Sr17MnCu18P18 (strontium manganese copper phosphide) [#156] by DFT-r2SCAN => formation energy from the elements -0.91 eV atom⁻¹